According to TASK, V_N near the a-Al$_{2}$O$_{3}$/a-Si$_{3}$N$_{4}$ interface (4.1 Å into the amorphous Si3N4 from interface 2, at a site bonded to 2 Si) (remark: one site in one model; shallow levels aren't counted) has a stable charge state at the a-Si$_{3}$N$_{4}$ VBM of 1 e and an equilibrium charge state at E$_{F}$ = E$_{C}$ in a-Si$_{3}$N$_{4}$ of -1 e.

According to r²SCAN, near-interface N_O in the SiO$_{2}$/Si$_{3}$N$_{4}$ system (0.3 Å into the amorphous Si3N4 from interface 2, at a site bonded to 2 Si) (remark: one site in one model; shallow levels aren't counted) has a stable charge state at the a-Si$_{3}$N$_{4}$ VBM of 0.00 e and an equilibrium charge state at E$_{F}$ = E$_{C}$ in a-Si$_{3}$N$_{4}$ of -1 e.